Task: estimate the transition-state theory on HSE06-D3(BJ)//r2SCAN+rVV10 result for the reaction [C2H3O2]* + Hf(NMe2)4 → NMe2* + [C2H3O2]Hf(NMe2)3* (Hf(NMe2)4 = tetrakis(dimethylamido)hafnium) at a full inhibitor layer of acetic acid (bound by AcOH + OH* → C2H3O2* + H2O; 4.5 per nm²), less one molecule per cell, on hydroxylated monoclinic ZrO2(-111), with 4.5 bridging OH per nm² (1.33 nm² cell, gas at 10 Pa) (remark: not checked against measurements; an unconfirmed saddle; with estimated vibrations).
Answer: log10 of the forward rate constant from the adsorbed state (s⁻¹) at 250 °C 1.5

Q: What does ωB97M-V/SMD//B3LYP-D4 give for the aqueous reaction H2O2 + Si(GeH3)4 → H2O + Si(GeH3)3(OGeH3) (undissociated molecules at 1 mol/L in pure water, no explicit solvent) (remark: checked against only a few measurements)?
A: The ΔG at 25 °C is -399.2 kJ mol⁻¹ and the electronic reaction energy is -411.0 kJ mol⁻¹.

Task: estimate the transition-state theory with Eckart tunneling on ωB97M-V//ωB97X-D3(BJ) result for the gas-phase reaction HfI4 + SiH(NH2)3 → HfHI3 + SiI(NH2)3 (second reactant: a molecular model of a hydride on nitride; surface modeled: silicon nitride) (remark: not checked against measurements; in ωB97M-V at 300 °C it's limited by the products' separation, so only an upper bound; another of the model's groups binds in the highest saddle, which may lie too low; overstated, as the saddle lies below the reactants).
Answer: base-10 logarithm of the high-pressure-limit probability of reaction per collision at 100 °C -11.1, base-10 logarithm of the high-pressure-limit probability of reaction per collision at 200 °C -8.4, base-10 logarithm of the high-pressure-limit probability of reaction per collision at 300 °C -6.8 and base-10 logarithm of the high-pressure-limit probability of reaction per collision at 400 °C -6.3

Q: What does r2SCAN + T-matrix and Boltzmann transport give for a vacancy on N's site in wurtzite AlN (P63mc) (charge +3, no free-carrier scattering, 1e20 defects/cm³, averaged over directions) (remark: this method missed its lab check on dopants that give free carriers; the defect's scattering is probably a little low; a lower structure may have been missed; this charge state may not be the stable one)?
A: The lattice thermal conductivity at room temperature with a boundary scattering length of 20 nm is 25.0 W/m-K, the lattice thermal conductivity at room temperature with a boundary scattering length of 100 nm is 48.3 W/m-K and the lattice thermal conductivity at room temperature with a boundary scattering length of 1000 nm is 82.4 W/m-K.

Task: estimate the LAK on r2SCAN geometries result for a Zn atom (bonded to 4 O at 1.87 to 2.13 Å) in amorphous InGaZnO4 (defect-free, melt-quenched sample 8) (remark: such values missed their lab check; a learned potential made the glass).
Answer: electric quadrupole interaction constant C_Q(⁶⁷Zn) 29.4 MHz

Q: What does r2SCAN+rVV10 give for the etch step SOCl2(g) → Cl (on 1 Si) + SOCl (on 1 N), with the surface's N-Si parted (SOCl2 breaking its S-Cl bond) on bare β-Si3N4(10-10) (1.32 nm² cell)?
A: The theoretical Eg of the thin slab before reaction, surface states included is 1.86 eV and the theoretical energy gap Eg of the thin slab with its surface states after reaction, before product desorption is 1.94 eV.

Task: estimate the r2SCAN on HSE06 geometries result for a Cu-for-Ti substitution (Cu(Ti)) in rutile titanium dioxide (P4_2/mnm) (charge 0, spin 3/2, about C1 symmetry, nucleus: O with 3 Ti at 1.91 to 2.00 Å, 3.54 Å from the atom with the most spin, mean of 2 alike) (remark: a lower, rearranged state exists).
Answer: quadrupolar coupling constant χ of oxygen-17 1.43 MHz and spin density integrated over the atom's Voronoi cell 0.036 electrons

Task: estimate the r2SCAN+rVV10 with HSE06 band edges result for a Fe-for-Cd substitution (Fe(Cd)) in cadmoselite (cadmium selenide) (growth conditions chosen to minimise the dopant's formation energy, chemical potentials of 0 eV (Fe) and -0.67 eV (Cd) referenced to the elements) (remark: not checked against measurements).
Answer: formation energy in the +1 charge state with the Fermi level at the valence band maximum -0.41 eV, formation energy in the 0 charge state with the Fermi level at the valence band maximum 0.41 eV, formation energy in the -1 charge state with the Fermi level at the valence band maximum 2.72 eV and energy of defect formation with the Fermi level at the gap centre 0.38 eV

Task: estimate the r²SCAN result for polar orthorhombic (Pca21) ZrO2 with Ti on 12.5% of the cation sites (stress-free, one quasi-random Zr28Ti4O64 cell, uniform polarization reversal with oxygen crossing the cation planes, through Pbcm) (remark: the same calculation in r2SCAN+rVV10 missed its lab check; real films switch at far lower fields).
Answer: forward-switching intrinsic Ec, from the steepest gradient of the energy–polarization path 12.0 MV/cm and Ec (intrinsic, max. path slope, backward) 11.9 MV/cm

Task: estimate the HSE06 result for a vacancy of O in Si2N2O (Cmc21) (net spin 0 μB at charge +2 and 1 μB at charge +1) (remark: one charge is never the lowest (negative U); from an extrapolated curve; such barriers missed their lab check, and real ones can be far lower).
Answer: Eb,n (classical, CC diagram, q = +2 before capture) 0.80 eV

Q: What does optB88-vdW//rev-vdW-DF2 give for the reaction HCOO* → CO2* + H* on Mo(111) (remark: not checked against measurements)?
A: The reaction energy with each species adsorbed separately is -0.29 eV.

Task: estimate the PBE0-D3(BJ) on r2SCAN+rVV10 geometries result for the reaction Si-O + HF → Si-F + H-O of one molecule with one Si-O bond in organosilicate glass (SiCOH) with 25% of its bridges as Si-CH2-Si (Si32C16O48H32 model) (one bond chosen for product stability, 1.62 Å long, coordination 4 O at the attacked Si and 2 Si at the leaving O, angle at that O 162°) (remark: not checked against measurements; the glass is a bond-switching model).
Answer: energy of the pre-reaction complex relative to the gas-phase molecule and the bare glass -0.27 eV

Q: What does scalar-relativistic r2SCAN give for the isolated neutral Na–Se diatomic system (spin-polarized (unrestricted), lowest state found)?
A: The ⟨S²⟩ value at R = 1.8 Å is 0.75, the ⟨S²⟩ value at R = 2 Å is 0.76 and the ⟨S²⟩ value at R = 2.2 Å is 0.76.

Task: estimate the LAK on r2SCAN geometries result for diamond (Fd-3m) with N on 0.781% of the C sites (1.4×10²¹ cm⁻³) (periodic array of neutral dopants, at the undoped r2SCAN lattice, site symmetry 3m, no spin-orbit coupling) (remark: not checked against measurements).
Answer: supercell magnetic moment per dopant atom 1 μB, on-site magnetic moment of nitrogen 0.18 μB and spin moment on the atoms adjacent to N 0.42 μB

Q: What does scalar-relativistic r2SCAN give for the isolated neutral K–Rb diatomic system (lowest-lying electronic state obtained)?
A: The E(HOMO) at a distance of 0.6 Å is -5.43 eV, the E(HOMO) at a distance of 0.7 Å is -4.35 eV, the E(HOMO) at a distance of 0.8 Å is -2.94 eV, the E(HOMO) at a distance of 0.9 Å is -2.07 eV, the E(HOMO) at a distance of 1 Å is -2.99 eV and the E(HOMO) at a distance of 1.1 Å is -2.75 eV.

Q: What does CCSD(T)//ωB97X-D3(BJ) give for the gas-phase dissociative ionization e⁻ + SiMe2(OMe)2 → SiMe(OMe)2 + CH3⁺ + 2 e⁻ (remark: not checked against measurements)?
A: The thermodynamic threshold energy at 0 K is 13.90 eV.

Task: estimate the RPBE//rev-vdW-DF2 result for H adatom on Co/Si-terminated CoSi2(110) (remark: the same calculation in rev-vdW-DF2 missed its lab check).
Answer: formation energy relative to H2(g) -0.14 eV

Task: estimate the ωB97M-V//ωB97X-D3(BJ) result for gaseous Mo(OAc)2⁻ (sextet, anion of: bis(acetato)molybdenum) (remark: a ground state's spin is unsure).
Answer: electronic energy of the quartet relative to the sextet -0.11 eV

Task: estimate the ωB97X-D3(BJ) result for the transition state of the gas-phase reaction CoCp(CO)2 + Si(NH2)4 → Co(NHSi(NH2)3)(CO)2 + CpH (singlet path; second reactant: a molecular model of an amino group; surface modeled: silicon nitride) (remark: another of the model's groups binds in the highest saddle, which may lie too low).
Answer: imaginary frequency magnitude 1371 cm-1, Co–N bond length (additional bond between the reactants) 2.02 angstrom, Mayer bond order of the additional Co–N bond between the two reactants 0.52 and net Hirshfeld charge on the first reactant moiety -0.22 e

Q: What does HSE06 give for interstitial Hf in monoclinic HfO2 (P21/c) (net spin 0 μB at charge 0 and 1 μB at charge -1) (remark: from an extrapolated curve; such barriers missed their lab check, and real ones can be far lower)?
A: The Marcus-theory energy barrier to electron capture, initial charge 0 is 0.02 eV.

Task: estimate the transition-state theory on r2SCAN+rVV10 result for the reaction Hf(NMe2)4 → Hf(NMe2)3* + NMe2* (Hf(NMe2)4 = tetrakis(dimethylamido)hafnium) at a full inhibitor layer of butanal (bound by butanal → C4H7O* + ½ H2; 3.8 per nm²), less one molecule per cell, on clean Ru(0001) surface (surface cell area 1.57 nm², p = 10 Pa) (remark: not checked against measurements; a higher saddle may lie on the way; the inhibitors move aside, over an unknown barrier; the product can fall back, so it assumes a further step that takes 1 s; with estimated vibrations).
Answer: log10 of the net rate per site in s⁻¹ at 150 °C, ignoring competing reactions -2.7, log10 of the net rate per site in s⁻¹ at 250 °C, ignoring competing reactions -6.0 and log10 of the net rate per site in s⁻¹ at 350 °C, ignoring competing reactions -8.3

Q: What does ωB97M-V//r2SCAN+rVV10 give for the reaction Mn* + BCl3(g) → [1 B in Mn's place, with 1 Cl adsorbed]* + MnCl2(g) at a top Mn atom (originally bonded to 5 O) on bare (100) facet of MnO (1.35 nm² slab cell) (remark: not checked against measurements)?
A: The reaction energy for the conversion step is -0.79 eV.

Task: estimate the r2SCAN+rVV10//rev-vdW-DF2 result for Mo(N(CH3)2) adsorbed on Mo/N-terminated β-Mo2N(001) (remark: the same calculation in rev-vdW-DF2 missed its lab check).
Answer: E_f (vs. Mo(s), CH4(g), NH3(g), H2(g)) 2.54 eV

Q: What does r2SCAN molecular dynamics give for the recoil ejection of CuF from the surface of initially bare Cu(111), then modified (added F: 1.5 per nm²) (kick along the outward normal to the group CuF as a whole with ligands that it shared with its neighbours, which has 9 Cu-Cu and 2 F-Cu bonds to the surface and whose Cu lies 1.40 Å below the highest atom, 0.66 nm² cell at 0 K, one trajectory after a recoil of 5.423 eV) (remark: may be off, as the trajectory didn't conserve energy well)?
A: The ΔPE at 144.79 fs is 4.50 eV.

Q: What does B3LYP-D4/C-PCM give for the intermediate in the aqueous cleavage of the Sn-N bond of Sn(OH)3-NHSn(OH)3 (a cluster model of the oxidised surface of a nitride of Sn) by H3PO4 (3 further explicit waters, etchant at 1 mol/L, a path on which the metal first binds the new group; at this point: with the bond whole and a new group other than water on the metal)?
A: The Sn-N bond distance (bond to the leaving group) is 2.229 angstrom.

Q: What does ωB97X-D3(BJ) give for the transition state for the gas-phase protolysis reaction SiCl4 + HCOOH → SiCl3OCHO + HCl (singlet pathway)?
A: The interatomic distance R(Si-Cl) of the cleaving bond is 2.50 angstrom, the breaking-bond Si-Cl MBO is 0.56, the interatomic distance R(H-O) of the cleaving bond is 1.14 angstrom, the breaking-bond H-O MBO is 0.56, the r_Si–O (forming bond) is 1.75 angstrom and the Mayer bond order of the developing silicon–oxygen bond is 0.84.

Q: What does scalar-relativistic Hartree-Fock give for an isolated pair of neutral V and Pt atoms (lowest electronic state found, relative to the separate atoms) (remark: not checked against measurements; lacks spin-orbit coupling, which matters here)?
A: The interaction energy ΔE_int at 1 Å is 147.6 eV, the interaction energy ΔE_int at 1.1 Å is 91.44 eV, the interaction energy ΔE_int at 1.2 Å is 57.13 eV, the interaction energy ΔE_int at 1.3 Å is 35.45 eV, the interaction energy ΔE_int at 1.4 Å is 22.13 eV and the interaction energy ΔE_int at 1.5 Å is 13.93 eV.

Q: What does LAK on r2SCAN geometries give for an O atom (bonded to 1 In, 1 Ga and 1 Zn; 3.67 Å from the defect) at interstitial H (charge +1; as a hydroxyl; nearest metals In at 2.4 Å, In at 2.6 Å, Ga at 2.6 Å, Ga at 2.6 Å and Zn at 2.7 Å) in a-In–Ga–Zn–O with cation ratio In:Ga:Zn = 3:2:1 (remark: such values missed their lab check; a learned potential made the glass; the sign means little, as η is near 1)?
A: The electric quadrupole coupling constant C_Q of the O-17 nucleus is -4.74 MHz.

Task: estimate the LC-ωPBE-D3(BJ)/SMD//B3LYP-D4 result for the aqueous cleavage of the Si-C bond of Si(OH)3-CH2CH2SiH3 (a cluster model of SiC or SiCO) by HF2⁻ (3 further explicit waters, etchant at 1 mol/L, an alternative to the lowest path found, dissociative path) (remark: this method missed its lab check; the vibrations don't confirm a saddle).
Answer: maximum Gibbs energy rise from the reactants or any minimum to a later transition state at 25 °C 184.7 kJ mol⁻¹

Q: What does CCSD(T)//ωB97X-D3(BJ) give for Cl⁺ fragment ion production via e⁻ + RuCl2(OH) → RuCl(OH) + Cl⁺ + 2e⁻ in the gas phase (remark: not checked against measurements; a ground state's spin is unsure)?
A: The thermodynamic threshold energy at 0 K is 15.48 eV.

Q: What does PBE0-D3(BJ)/SMD//B3LYP-D4 give for the aqueous cleavage of the Si-O bond of Si(OH)3-OB(OH)3⁻ (a cluster model of borosilicate glass) by HF with H3O⁺ (3 additional explicit water molecules, 1 M preassociated etchant, associative pathway) (remark: this method missed its lab check)?
A: The maximum Gibbs energy rise from the reactants or any minimum to a later transition state at 25 °C is 53.8 kJ mol⁻¹ and the base-10 logarithm of the per-bond Eyring rate in s⁻¹ at 25 °C and a pre-associated etchant concentration of 1 mol L⁻¹ is 3.4.

Q: What does LDA give for P42/nmc-phase Hf0.5Zr0.5O2 whose cation sites are 6.25% Ca and whose O sites are 3.12% vacant, the vacancies compensating the dopant (film constrained in plane to the (001) net of the polar phase, biaxially strained by -2%, own lowest-energy orientation, alloy modeled by one Hf15Zr15Ca2O62 SQS) (remark: the same calculation in r2SCAN+rVV10 missed its lab check; the tetragonal cell is distorted, and is tetragonal only on average)?
A: The εr^S (static, mean) is 28.6, the static εzz at fixed strain (z along both the film normal and the fourfold axis) is 24.4, the minimum principal value of the static relative permittivity tensor at fixed strain is 23.7, the second-largest principal static permittivity at constant strain is 26.1 and the largest principal static dielectric constant at fixed strain is 35.9.